First-principles data

formula  system  theory  remark  stable charge across the gap of Si0.25Ge0.75 [e]
interstitial H near the interface of SiO2 on relaxed Si0.25Ge0.75(001)  depth 1.8 Å in Si0.25Ge0.75 from interface 2, 1 Ge + 1 Si neighbours for q = +1, 1 Si for q = -1  TASK  one site in one model; shallow levels aren't counted  -1